Compound, Theory, Remark, "Forward barrier Ea,fwd, referenced to the adsorbed reactant [eV]"
reaction Al(N(CH3)2)(CH3O)* → Al(N(CH3)2)* + CH3O* on Al-terminated D023-ZrAl3(110), r²SCAN+rVV10//rev-vdW-DF2, the same calculation in rev-vdW-DF2 missed its lab check, 0.81